Computed values

Compound  Space group  Functional  Remark  m_h* (harmonic average over directions) [m₀]
nickel metasilicate  C2/c  DFT-PBEsol  doubtful  7.820